| formula | system | method | remark | result |
|---|---|---|---|---|
| vitreous Si$_{4}$O$_{5}$N$_{2}$ | reaction Si-O + NH3 → Si-NH2 + H-O of one molecule with one Si-O bond, attack on Si bonded to 3 O and 1 N, cleaving one typical 1.61 Å bond to O that bridges 2 Si at 131° | transition-state theory on r²SCAN+rVV10 | not checked against measurements; a learned potential made the glass; the attacked bond doesn't fully break; no tunnelling or back reaction | log10 of the pre-exponential factor in s⁻¹ at 25 °C, including the zero-point contribution 15.1; log10(k/s⁻¹) at 400 °C, with the molecule already next to the bond 0.8; decadic logarithm of the rate in s⁻¹, normalised per bond, with the dissolved molecules in equilibrium with 1 bar of gas at 400 °C -9.6; log10 of the pre-exponential factor in s⁻¹ at 400 °C, including the zero-point contribution 14.1; log10(k/s⁻¹) at 900 °C, with the molecule already next to the bond 6.2; decadic logarithm of the rate in s⁻¹, normalised per bond, with the dissolved molecules in equilibrium with 1 bar of gas at 900 °C -3.4 |
| amorphous SiO$_{2}$ with 4.1 OH/nm² | reaction [C3H8Si]H* + RuO4 → [C3H8Si]ORuO2(OH)* at a full inhibitor layer of (dimethylamino)trimethylsilane (bound by SiMe3(NMe2) + H* → SiC3H9* + C2H7N; 2.8 per nm²), less one molecule per cell,, supercell area of 1.45 nm² | rev-vdW-DF2//r²SCAN+rVV10 | not checked against measurements; one patch of a glass that a learned potential made; the slab has a lower form | apparent activation energy relative to the separated reactants 0.95 eV; E$_{a}$ from the adsorbed state 1.32 eV; ΔE$_{rxn}$ (separated reactants → adsorbed products) -0.44 eV |
| reaction H2* + F* → HF* + H* on Mo/N-terminated β-Mo2N(001) | - | harmonic transition-state theory on optB88-vdW//rev-vdW-DF2 | the same calculation in rev-vdW-DF2 missed its lab check on barriers | 200 °C forward rate constant per site at unit coverages, log10(k/s⁻¹) 0.5; 300 °C forward rate constant per site at unit coverages, log10(k/s⁻¹) 2.8; 400 °C forward rate constant per site at unit coverages, log10(k/s⁻¹) 4.5; log10 of the reverse rate coefficient in s⁻¹ per surface site at 300 °C, for unit coverages of the reacting species 12.1 |
| Si–H oxidation in Si(GeH$_{3}$)$_{3}$–H (SiGe cluster model) by H$_{2}$O$_{2}$(aq) | 3 additional explicit water molecules, 1 M etchant, single-step oxidation, alternative to the lowest pathway found | r²SCAN-D4/SMD//B3LYP-D4 | this method missed its lab check | activation free energy at 25 °C (largest rise from the reactants or any earlier minimum) 95.8 kJ/mol |